Simulation summary

Li5P3Th (Cmcm); r2SCAN shifted to the HSE06 gap; refractive index n along [100] at λ = 589 nm: 3.20; refractive index along the b axis at 589 nm: 3.61; nc(589 nm): 3.76
Cs2HfPm2Te6 (C2/m); r2SCAN+rVV10 shifted to the HSE06 gap; refractive index at 589 nm normal to the ab plane: 2.71; refractive index n along [100] at λ = 589 nm: 3.47; refractive index along the b axis at 589 nm: 3.57
LiMnP2S6 (C2); r2SCAN+rVV10 shifted to the HSE06 gap; refractive index approximately perpendicular to (001) at a wavelength of 589 nm: 2.54; refractive index along the b axis at 589 nm: 3.06; refractive index n at 3° from [100] (λ = 589 nm): 3.38
Cs3PaSc3Se8 (R-3m); r2SCAN+rVV10 shifted to the HSE06 gap; index of refraction at 589 nm for light polarized perpendicular to the c-axis: 2.45; nc(589 nm): 2.24
Mg2InPaO6 (R3); r2SCAN shifted to the HSE06 gap; index of refraction at 589 nm for light polarized perpendicular to the c-axis: 1.96; nc(589 nm): 1.94
Br8CaPbSr2 (P2/m); r2SCAN+rVV10 shifted to the HSE06 gap; refractive index n at 43° from [100] (λ = 589 nm): 1.87; n(589 nm) at 43° from c: 1.90; refractive index along the b axis at 589 nm: 1.93
AgCl6IV (P1); r2SCAN+rVV10 shifted to the HSE06 gap; n(589 nm) at 47° from c: 2.09; refractive index n at 37° from [100] (λ = 589 nm): 2.32; index of refraction at 589 nm along a principal axis tilted 49° from b: 2.83
As5O9Rb3 (P31m); r2SCAN shifted to the HSE06 gap; index of refraction at 589 nm for light polarized perpendicular to the c-axis: 1.79; nc(589 nm): 1.74
Al2NaO6P (C2/c); r2SCAN shifted to the HSE06 gap; refractive index n along [100] at λ = 589 nm: 1.56; refractive index along the b axis at 589 nm: 1.57; refractive index at 589 nm normal to the ab plane: 1.58
F5OV2 (P1); r2SCAN+U shifted to the HSE06 gap; refractive index n at 16° from [100] (λ = 589 nm): 1.84; n(589 nm) at 44° from c: 1.86; index of refraction at 589 nm along a principal axis tilted 41° from b: 2.00
NaYO2 (sodium yttrium oxide) (R-3m); r2SCAN shifted to the HSE06 gap; index of refraction at 589 nm for light polarized perpendicular to the c-axis: 1.86; nc(589 nm): 1.77
CeLi3S6Y2 (C2/m); r2SCAN shifted to the HSE06 gap; refractive index at 589 nm normal to the ab plane: 2.15; refractive index n along [100] at λ = 589 nm: 2.24; refractive index along the b axis at 589 nm: 2.24
NaCuF2 (R-3m); r2SCAN shifted to the HSE06 gap; index of refraction at 589 nm for light polarized perpendicular to the c-axis: 1.73; nc(589 nm): 1.50
Cs4O5Rb2Zn2 (Cm); r2SCAN shifted to the HSE06 gap; n(589 nm) at 34° from c: 1.81; refractive index along the b axis at 589 nm: 1.89; refractive index n at 38° from [100] (λ = 589 nm): 1.90
RbBrF6 (rubidium hexafluorobromate) (R-3m); r2SCAN shifted to the HSE06 gap; index of refraction at 589 nm for light polarized perpendicular to the c-axis: 1.74; nc(589 nm): 1.75
Rb2CrPu3O12 (C2/m); r2SCAN shifted to the HSE06 gap; n(589 nm) at 50° from c: 2.74; refractive index n at 19° from [100] (λ = 589 nm): 2.88; refractive index along the b axis at 589 nm: 3.20
Mg2PaSe6Tl3 (C2/m); r2SCAN+rVV10 shifted to the HSE06 gap; refractive index along the b axis at 589 nm: 3.02; refractive index n along [100] at λ = 589 nm: 3.03; refractive index at 589 nm normal to the ab plane: 3.28
As2BaO8Pu (C2/m); r2SCAN shifted to the HSE06 gap; refractive index along the b axis at 589 nm: 1.74; refractive index n at 20° from [100] (λ = 589 nm): 1.76; n(589 nm) at 24° from c: 1.81
Al2BiS4 (P4/nnc); r2SCAN shifted to the HSE06 gap + SOC; index of refraction at 589 nm for light polarized perpendicular to the c-axis: 2.81; nc(589 nm): 2.78
Tl3Sr2PaO6 (C2/m); r2SCAN shifted to the HSE06 gap; refractive index at 589 nm normal to the ab plane: 2.44; refractive index n along [100] at λ = 589 nm: 2.50; refractive index along the b axis at 589 nm: 2.51
NH4AlBP2O8(OH) (P21/c); r2SCAN shifted to the HSE06 gap; refractive index along the b axis at 589 nm: 1.56; refractive index n at 36° from [100] (λ = 589 nm): 1.56; n(589 nm) at 21° from c: 1.57
ordered Hg0.5Zn0.5Te (R3m); r2SCAN+rVV10 shifted to the HSE06 gap; index of refraction at 589 nm for light polarized perpendicular to the c-axis: 3.42; nc(589 nm): 3.56
α-bismuth triborate (C2); r2SCAN shifted to the HSE06 gap; refractive index along the b axis at 589 nm: 1.79; refractive index n at 51° from [100] (λ = 589 nm): 1.80; n(589 nm) at 36° from c: 1.91 [experiment: refractive index 1.919 (single crystal, greatest principal value)]
Rb3Ca2US6 (C2/m); r2SCAN+rVV10 shifted to the HSE06 gap; refractive index at 589 nm normal to the ab plane: 2.08; refractive index along the b axis at 589 nm: 2.15; refractive index n along [100] at λ = 589 nm: 2.15